Computed values

Zr3NbMo2N6 (space group #8), under biaxial strain of -1% in the (010) plane | r²SCAN | distance from molybdenum to the furthest atom in its first coordination sphere 2.358 Å | perpendicular strain ε_⊥ along the (010) normal 0.612 %
Ba2ZrTiO6 (space group #123), -4.5% biaxial strain in (001), no Poisson relaxation | PET-OMat-S (machine-learned potential) | elastic strain energy 76.90 meV atom⁻¹ | average in-plane stress (tensile positive) -21.88 GPa